{"formula": "W(N(CH3)2) adsorbed on Si-terminated tetragonal WSi2(112)", "xc": "rev-vdW-DF2", "d(W_ads–Si_surf), shortest [Å]": 2.51, "d_min(W_ads-W_surf) [Å]": 3.25, "W–N bond distance in the adsorbate [Å]": 1.95, "longest C-N bond length in the adsorbate [Å]": 1.46}